Calculated properties

Compound & Symmetry & Case & Theory & Remark & Result \\
\hline
diffusion of the pair of substitutional Mo and a vacancy on Si sites in bulk C54 TiSi2 & - & - & RPBE & not checked against measurements & migration energy 1.11 eV \\
NbC & Fm-3m & Os migration by the vacancy mechanism, on C's site, paired with a vacancy of C & RPBE on r²SCAN geometries & not checked against measurements; the ideal crystal is unstable in this method; activation energies built on it missed their lab check & E$_m$ (3D) 2.09 eV; E$_{saddle}$,max (solute hops) − E$_{min}$ (solute–vacancy pair) 0.88 eV \\
orthorhombic dinickel silicide & Pnma, #62 & Sc diffusing by the vacancy mechanism, Ni sublattice, paired with V_Ni, lattice parameters b < a < c & RPBE on r²SCAN geometries & not checked against measurements; activation energies built on it missed their lab check & activation energy for migration in the [100] direction 1.76 eV; upper-bound migration barrier for diffusion in the (001) plane 1.90 eV; upper-bound activation energy for migration in three dimensions 2.05 eV; E$_{saddle}$,max (solute hops) − E$_{min}$ (solute–vacancy pair) 1.90 eV \\
diffusion of the interstitial N along the (114)[1-10] symmetric tilt grain boundary in C11b WSi2 & - & - & r2SCAN meta-GGA & not checked against measurements & energy barrier to migration along [1$\bar{1}$0] 1.75 eV; energy barrier to migration along [22$\bar{1}$] 1.75 eV; migration barrier along the easiest direction, referenced to bulk 0.86 eV; migration barrier in the easiest direction minus the bulk's, plus the segregation energy -1.70 eV \\